DFT results

## C10H12N2Se4 in P-1
HSE06+D3(BJ) results
theoretical smallest direct gap: 3.381 eV
hole mass (harmonic mean over directions): 2.111 m_e

## Ca5Se2I6 in C2/m
HSE06 results
theoretical smallest direct gap: 3.711 eV